DFT results

Q: What does r2SCAN give for Ga substituting for As in Ba2Au2SnAs (P-6m2) (1 in 4)?
A: The density of states within about 0.4 eV of the Fermi level is 0.551 states/eV per atom.

Task: estimate the HSE06 result for MgNi4As2 (P42/mnm).
Answer: density of states within about 0.4 eV of the Fermi level 0.405 states/eV per atom

Q: What does HSEsol give for La7BiSb2N2 (I4/mmm)?
A: The density of states within about 0.4 eV of the Fermi level is 0.603 states/eV per atom.

Task: estimate the r2SCAN result for ZrTiSi2Te2 (P4mm) (remark: doubtful: it relaxed to a cell whose proportions differ from the given one's by over 8%).
Answer: density of states within about 0.4 eV of the Fermi level 0.264 states/eV per atom, shear modulus (Hill average) 33.40 GPa, Young's modulus (Hill average) 79.03 GPa, elastic constant C11 180.9 GPa, elastic constant C12 34.84 GPa and elastic constant C13 14.21 GPa

Q: What does optB88-vdW give for Sb substituting for Ta in TaSn3S7Se (P3m1) (1 in 4)?
A: The density of states within about 0.4 eV of the Fermi level is 0.156 states/eV per atom.

Q: What does HSE06 give for FeNiB (Pmma)?
A: The density of states within about 0.4 eV of the Fermi level is 0.306 states/eV per atom, the spin polarisation near the Fermi level is -47.67 % and the largest spin moment on one atom is 3.054 μB.

Q: What does HSE06 give for substitutional P on the B site (PB) in NbPtB (Cmcm) (1 out of 10)?
A: The density of states within about 0.4 eV of the Fermi level is 0.300 states/eV per atom.

Task: estimate the LDA result for substitutional Li on the Ag site (LiAg) (site 1 of 2) in Ag4Al5 (P-1) (1 out of 16).
Answer: density of states within about 0.4 eV of the Fermi level 0.329 states/eV per atom

Q: What does r2SCAN give for a neutral missing Ni atom (VNi) in Zr4NiCu (I422) (24-atom supercell)?
A: The density of states within about 0.4 eV of the Fermi level is 1.113 states/eV per atom.

Task: estimate the SOGGA result for a neutral missing Ag atom (VAg) in Ag2CuTiS4 (I-42m) (40-atom supercell) (remark: doubtful: the average over energy may be far from the value at the Fermi level itself, and can even change the other way).
Answer: density of states within about 0.4 eV of the Fermi level 0.601 states/eV per atom

Task: estimate the HISS result for Fe substituting for Cu in MoCuAl4 (P4/mmm) (1 in 4) (remark: doubtful: it relaxed to a cell whose proportions differ from the given one's by over 8%).
Answer: density of states within about 0.4 eV of the Fermi level 0.325 states/eV per atom, spin polarisation near the Fermi level -13.55 %, net spin moment of the cell 7.266 μB and largest spin moment on one atom 2.935 μB

Q: What does TM give for TiNbCo4Al2 (P-4m2)?
A: The density of states within about 0.4 eV of the Fermi level is 0.824 states/eV per atom.

Q: What does BEEF-vdW give for substitutional Ta on the vanadium site (Ta_V) (site 1 of 3) in V6MoRu (P4/mmm) (1 out of 24)?
A: The density of states within about 0.4 eV of the Fermi level is 1.056 states/eV per atom.

Task: estimate the r2SCAN result for SrCd6Zn4 (P-6m2).
Answer: density of states within about 0.4 eV of the Fermi level 0.278 states/eV per atom

Task: estimate the PBEsol result for a neutral missing Ba atom (VBa) in BaSb2P (C2/m) (32-atom supercell).
Answer: density of states within about 0.4 eV of the Fermi level 0.367 states/eV per atom

Task: estimate the HSE06 result for Bi substituting for Pt in orthorhombic PtSi (Pnma) (1 in 16).
Answer: density of states within about 0.4 eV of the Fermi level 0.255 states/eV per atom

Q: What does LDA give for substitutional Ag on the Au site (AgAu) in Mg4AuZn3 (R-3m) (1 out of 4)?
A: The density of states within about 0.4 eV of the Fermi level is 0.300 states/eV per atom.

Q: What does r2SCAN give for Bi substituting for Ta in A15 Ta3Au (Pm-3n) (1 in 24)?
A: The density of states within about 0.4 eV of the Fermi level is 0.921 states/eV per atom.

Task: estimate the r2SCAN result for substitutional Co on the Mn site (CoMn) in AlB2-type manganese diboride (1 out of 8).
Answer: density of states within about 0.4 eV of the Fermi level 0.239 states/eV per atom, spin polarisation near the Fermi level 28.23 %, net spin moment of the cell 1.78 μB and largest spin moment on one atom 3.121 μB

Q: What does optPBE-vdW give for substitutional Ge on the Al site (GeAl) in ScAl2Si (P4/mmm) (1 out of 16)?
A: The density of states within about 0.4 eV of the Fermi level is 0.401 states/eV per atom.

Task: estimate the HSE06 result for Mg substituting for Zn in Sr3ZnN (R-3m) (1 in 7).
Answer: density of states within about 0.4 eV of the Fermi level 0.575 states/eV per atom

Q: What does r2SCAN give for a neutral Si vacancy in CaAg2GeSi (I4mm) (25-atom cell)?
A: The density of states within about 0.4 eV of the Fermi level is 0.334 states/eV per atom.

Task: estimate the HSE06 result for substitutional Sr on the Ti site (SrTi) in anti-rutile dititanium nitride (1 out of 16).
Answer: density of states within about 0.4 eV of the Fermi level 0.382 states/eV per atom

Q: What does HSE06 give for D019 Ti3In?
A: The density of states within about 0.4 eV of the Fermi level is 0.699 states/eV per atom.

Task: estimate the HISS result for Mg6LaSc (P4/mmm).
Answer: density of states within about 0.4 eV of the Fermi level 0.416 states/eV per atom

Q: What does r2SCAN give for substitutional Ni on the Pd site (NiPd) in SrPdIn4 (P21/m) (1 out of 4)?
A: The density of states within about 0.4 eV of the Fermi level is 0.376 states/eV per atom.

Task: estimate the HISS result for substitutional Zn on the In site (ZnIn) in Ge2BiInTe5 (P3m1) (1 out of 4).
Answer: density of states within about 0.4 eV of the Fermi level 0.122 states/eV per atom

Q: What does PBEsol give for substitutional Ag on the Ni site (AgNi) in Pt7Ni (Fm-3m) (1 out of 4)?
A: The density of states within about 0.4 eV of the Fermi level is 1.392 states/eV per atom, the spin polarisation near the Fermi level is -19.56 %, the net spin moment of the cell is 5.74 μB and the largest spin moment on one atom is 0.924 μB.

Q: What does LDA (VWN) give for TiAl3-type Pd3In (I4/mmm)?
A: The density of states within about 0.4 eV of the Fermi level is 0.590 states/eV per atom.

Q: What does r2SCAN give for substitutional Pt on the Ni site (PtNi) (next to 10 Ni and 2 Rh) in RhNi7 (Fm-3m) (1 out of 28)?
A: The density of states within about 0.4 eV of the Fermi level is 1.151 states/eV per atom, the spin polarisation near the Fermi level is -65.73 %, the net spin moment of the cell is 24.01 μB and the largest spin moment on one atom is 0.896 μB.

Task: estimate the PBEsol result for I substituting for Te (site 1 of 2) in Y6ZnTe3S2 (C2/m) (1 in 9).
Answer: density of states within about 0.4 eV of the Fermi level 0.460 states/eV per atom

Task: estimate the HSE12 result for a neutral missing Ag atom (VAg) in LaAu2AgAl2 (P-3m1) (24-atom supercell).
Answer: density of states within about 0.4 eV of the Fermi level 0.401 states/eV per atom